Simulation summary

With r²SCAN, we obtain for HgCd₆S₇ in R3m a volume per atom of 25.6 Å³ per atom.